First-principles data

[DFT-r2SCAN] Ti-for-Al substitution at the Σ7 (321)[-111] STGB of CsCl-type RuAl, solute on the Al site 2.3 Å away from the interface plane, boundary area of 1.00 nm² per solute atom (remark: not checked against measurements): segregation energy relative to a substitutional site in bulk RuAl (negative = favorable segregation) = 0.15 eV